At the PET-OMat-S (machine-learned potential) level, RhAgSi2 in Pmn21 (at 6 GPa) shows a volume per atom of 14.7 Å3/atom.
According to PBE+D3(BJ), Al3PAs2 in P3m1 (-2.4% biaxial strain in the (0001) plane) has an energy difference ΔE with respect to the unstrained lattice of 14.09 meV per atom and a half-trace of the in-plane stress tensor (compression negative) of -4.403 GPa.
According to DFT-r2SCAN, Ni2FeMo in P4/mmm has a net magnetic moment μ of 0.98 μ_B/atom.
According to MS2, B5P3As2 in R3m has an electron effective mass m* of 0.31 m_0.